Calculated properties

compound  symmetry  theory  result
vanthoffite Na6Fe(SO4)4  -  a learned potential, on slabs that it relaxed and DFT didn't  Wulff-averaged surface energy from slabs optimized by a machine learning interatomic potential without DFT relaxation 0.48 J m⁻²; Wulff area fraction of the main facet family from slabs relaxed with a machine-learning potential but not with DFT 49 %; flatness of the equilibrium crystal shape from slabs relaxed with a machine-learning potential rather than DFT 1.24; elongation of the equilibrium crystal shape from slabs relaxed with a machine-learned potential rather than DFT 1.11; Wulff shape sphericity (MLIP-relaxed slabs, no DFT relaxation) 0.913
Y5SnS4  I4/m  r2SCAN+rVV10  bulk modulus 87 GPa